First-principles data

formula; symmetry; system; method; E_form [eV atom⁻¹]
MgCrB4; P6/mmm, #191; spin-unpolarized; DFT (r2SCAN); -0.21